Simulation summary

We ran ωB97X-D3(BJ) on gaseous HNsBu2⁺ (doublet, cation of: di-sec-butylamine) and found that its highest Hirshfeld spin population on one CH3 group is 0.08, its Hirshfeld spin population on each CH2 group is 0.02, its lowest Hirshfeld spin population on one CH group is 0.05, its highest Hirshfeld spin population on one CH group is 0.06 and its Hirshfeld spin population on the NH group is 0.68.
When gaseous NsBu2 (name: di-sec-butylaminyl radical) is calculated with ωB97X-D3(BJ), the highest Hirshfeld spin population on one CH3 group is 0.06, the Hirshfeld spin population on each CH2 group is 0.01, the Hirshfeld spin population on each CH group is 0.05 and the Hirshfeld spin population on the N atom is 0.74.